DFT results

Compound	Case	Method	Remark	Result
Ta$_{54}$Si$_{36}$N$_{10}$ (amorphous)	formed by rapid cooling of the melt	PBEsol	a learned potential made the glass	typical distance from N to the nearest N 3.16 Å; typical distance from N to the nearest Si 2.98 Å; typical distance from N to the nearest Ta 2.06 Å; typical distance from Si to the nearest Si 2.50 Å; typical distance from Si to the nearest Ta 2.56 Å; typical distance from Ta to the nearest Ta 2.82 Å
Ti$_{54}$W$_{36}$N$_{10}$ (amorphous)	formed by rapid cooling of the melt	PBEsol	a learned potential made the glass	typical distance from N to the nearest N 3.05 Å; typical distance from N to the nearest W 2.30 Å; typical distance from N to the nearest Ti 2.01 Å; typical distance from W to the nearest W 2.59 Å; typical distance from W to the nearest Ti 2.62 Å; typical distance from Ti to the nearest Ti 2.70 Å
Ti$_{54}$Al$_{36}$N$_{10}$ (amorphous)	formed by rapid cooling of the melt	PBEsol	a learned potential made the glass	typical distance from N to the nearest N 2.96 Å; typical distance from N to the nearest Al 3.25 Å; typical distance from N to the nearest Ti 2.00 Å; typical distance from Al to the nearest Al 2.63 Å; typical distance from Al to the nearest Ti 2.66 Å; typical distance from Ti to the nearest Ti 2.69 Å
Ta$_{48}$N$_{12}$O$_{40}$ (amorphous)	formed by rapid cooling of the melt	PBEsol	not fully relaxed; a learned potential made the glass	typical distance from N to the nearest N 2.97 Å; typical distance from N to the nearest O 2.62 Å; typical distance from N to the nearest Ta 2.02 Å; typical distance from O to the nearest O 2.55 Å; typical distance from O to the nearest Ta 1.99 Å; typical distance from Ta to the nearest Ta 2.81 Å
Ta$_{72}$Ti$_{18}$N$_{10}$ (amorphous)	formed by rapid cooling of the melt	PBEsol	a learned potential made the glass	typical distance from N to the nearest N 3.64 Å; typical distance from N to the nearest Ti 2.04 Å; typical distance from N to the nearest Ta 2.10 Å; typical distance from Ti to the nearest Ti 2.79 Å; typical distance from Ti to the nearest Ta 2.69 Å; typical distance from Ta to the nearest Ta 2.71 Å
amorphous Ta45C30N25	melt-quenched	PBEsol	some light atoms bonded to each other; a learned potential made the glass	typical distance from N to the nearest N 2.70 Å; typical distance from N to the nearest C 2.76 Å; typical distance from N to the nearest Ta 2.03 Å; typical distance from C to the nearest C 2.63 Å; typical distance from C to the nearest Ta 2.11 Å; typical distance from Ta to the nearest Ta 2.92 Å